1. Hf4FeCu3 (Pmmm): PET-OMat-S (machine-learned potential) arithmetic mean of the Voigt and Reuss shear moduli 39.64 GPa, E_Hill 108.1 GPa, ν (Hill average) 0.364, polycrystalline longitudinal sound velocity 3.921 km s⁻¹, transverse elastic wave velocity in the polycrystal 1.813 km s⁻¹, ΘD (elastic) 238.7 K